Computed values

## CaCl2, ultrathin sheet, both in-plane lattice constants changed by -1.2%
DFT (LDA) results
EA: 2.89 eV

## ordered Hf0.5Zr0.5Sn2S6, ultrathin sheet, +4% uniaxial strain along the shortest lattice vector, other dimensions fixed
PBE0@PBE results
EA: 5.04 eV

## ordered SnS0.5Se1.5, ultrathin sheet
DFT-r2SCAN results
remark: doubtful
EA: 5.17 eV

## AsSbSeTe2, ultrathin sheet
TPSS results
EA: 4.33 eV

## BN, sheet, +1% biaxial strain in its plane
DFT-r2SCAN results
EA: 0.81 eV

## FeOCl, sheet
DFT-r2SCAN results
remark: not the ground state; doubtful
EA: 6.44 eV

## SnPbTe2, ultrathin sheet
HSEsol results
remark: doubtful
EA: 3.43 eV

## ZrSnS2Se2, ultrathin sheet, uniaxial ε = +1% along the shortest lattice translation
LAK results
remark: doubtful
EA: 6.16 eV

## GaS, sheet, -1.6% uniaxial strain along a shortest lattice vector
PW91 results
EA: 4.00 eV

## Mo2SSe3, sheet, +4% uniaxial strain along a shortest lattice vector, other dimensions held
RPBE results
remark: doubtful
EA: 4.07 eV

## RuNiI6, ultrathin sheet
DFT-PBEsol results
remark: doubtful
EA: 5.18 eV

## CrPCl, ultrathin sheet, uniaxial strain εyy = +2%, y in-plane and ⊥ shortest lattice vector
DFT-PBEsol results
remark: doubtful
EA: 5.39 eV

## GaTe, ultrathin sheet, both in-plane lattice constants changed by +1.2%
DFT-PBEsol results
EA: 3.86 eV

## ordered Hf0.5Zr0.5S2, ultrathin sheet, +2.4% uniaxial strain along the shortest lattice vector, other dimensions fixed
HSE06@PBE results
EA: 4.79 eV

## ZrTiSn2Se8, sheet
LAK results
EA: 5.33 eV

## GeSe, sheet, +3% uniaxial strain along a shortest lattice vector
DFT-PBEsol results
remark: doubtful: the k-points may have missed a band edge, or a crossing of bands
EA: 3.60 eV

## SnSSe, sheet
DFT-PBE results
remark: doubtful
EA: 5.67 eV

## Hf3S4Se2, ultrathin sheet, both in-plane lattice constants changed by +1.5%
DFT-PBE results
EA: 4.95 eV

## TlI, sheet, +3% biaxial strain in its plane
SCAN results
EA: 2.54 eV

## SnS2, ultrathin sheet, both in-plane lattice constants changed by +2%
HSEsol results
EA: 5.12 eV

## CoCl2, ultrathin sheet, +4% uniaxial strain along the shortest lattice vector, other dimensions fixed
WC results
EA: 6.11 eV

## ZnS, ultrathin sheet
LAK results
EA: 3.00 eV

## ordered W0.5Mo0.5S2, ultrathin sheet, both in-plane lattice constants changed by +0.5%
PBE0@PBE results
EA: 3.56 eV

## BiSb5Te9, ultrathin sheet, uniaxial ε = +2% along the shortest lattice translation
HSE06@PBE results
EA: 4.34 eV